First-principles data

Sc4P3Se (space group Cmmm) was studied in r2SCAN with the coupling to phonons, where its r2SCAN electronic specific heat coefficient γ, including any spin-orbit correction equals 5.04 mJ/(mol K²). Within r²SCAN, LaMoN3 (space group C2/c) is found to have a total magnetic moment per atom of 0.00 μB/atom. Within r2SCAN+rVV10, La2TmSi2 (space group P4/mbm) is found to have a shear modulus of elasticity of 48 GPa and a tensile modulus of 117 GPa. Within r2SCAN+rVV10, Pb3(BO3)2 (space group C2/m) is found to have a shear modulus of elasticity of 17 GPa and a tensile modulus of 44 GPa. ordered Mg0.75Hg0.25Te (space group P-43m) was studied in r²SCAN, where its ε_∞ (r2SCAN) equals 6.30. Within AMSET without the carriers' screening of phonons (r2SCAN's bands fitted to HSE06's, with spin-orbit coupling), MgBe2Te3 (space group Cmc21) (temperature: 900, bands: hse06, carriers: electrons, doping: 19) is found to have a S (AMSET, n_e = 10¹⁹ cm⁻³, T = 900 K) of -520 μV/K, an n-type PF_max at 900 K calculated with AMSET of 44.9 μW/(cm K²), a maximum n-type power factor along the best axis at 900 K (AMSET) of 50.3 μW/(cm K²), an AMSET n-type PF_best/PF_worst at 900 K and the optimal doping for the best axis of 1.5 and a peak n-type ZT at 900 K with an assumed lattice thermal conductivity of 1.55. Within G₀W₀@r2SCAN, Ta4GaC3 (space group P63/mmc) is found to have an excited-electron lifetime at 2 eV from one-shot GW of 9.7 fs, a G₀W₀ IMFP for 2 eV electrons of 4.0 nm, a G₀W₀ IMFP for 5 eV electrons of 0.8 nm, a τ_h at 2 eV (G₀W₀) of 13.3 fs and an inelastic scattering length of holes at 2 eV in the G0W0 approximation of 5.4 nm. Within r2SCAN with the coupling to phonons, Hf2TcAl (space group Fm-3m) is found to have an electronic heat capacity coefficient γ_el (r2SCAN functional) of 4.85 mJ/(mol K²). Within HSE06, CaMnSnO4 (space group Pmc21) is found to have a total magnetic moment per atom of 0.00 μB/atom. SiTe (space group Cmc21) was studied in r2SCAN+rVV10, where its bulk modulus B equals 29 GPa. Within r2SCAN+rVV10, CuBSeS (space group Cc) is found to have a formation energy of -0.32 eV/atom. Within time-dependent r2SCAN, CsCl-type PdAl is found to have a position of the main maximum of −Im(1/ε) in TD-DFT of 20.8 eV.